DFT results

With r²SCAN, we obtain for ScTaC$_2$ in R$\bar{3}$m (+1.6% (0001) biaxial strain) an atomic volume of 12.0 A^3/atom.
With GGA-PBE, we obtain for SiGeC14 in Imm2 (-1.5% biaxial strain in the (001) plane) an atomic volume of 6.9 A^3/atom.
With SevenNet-0 (machine-learned potential), we obtain for CoPtAsI in P3m1 an atomic volume of 19.6 A^3/atom.
With PBE+U, we obtain for Gd6Rh7Ga8Sn8 in Fm-3m an atomic volume of 20.0 A^3/atom.